{"compound": "K2HgGeSe4", "space_group": "I-42m", "method": "HSEsol", "remark": "without LO-TO splitting", "highest zone-center phonon [cm⁻¹]": 283}
{"compound": "NaCaSiO3(OH)", "space_group": "P2_1", "method": "r2SCANh", "remark": "without LO-TO splitting", "highest zone-center phonon [cm⁻¹]": 2628}
{"compound": "R-Nb2O5", "method": "r2SCAN0", "remark": "without LO-TO splitting", "highest zone-center phonon [cm⁻¹]": 858, "experiment": "highest zone-centre phonon = 995 cm⁻¹ (N, 298 K)"}
{"compound": "ordered ZnSiAs0.5P1.5", "space_group": "C2", "method": "HSEsol", "remark": "without LO-TO splitting", "highest zone-center phonon [cm⁻¹]": 504}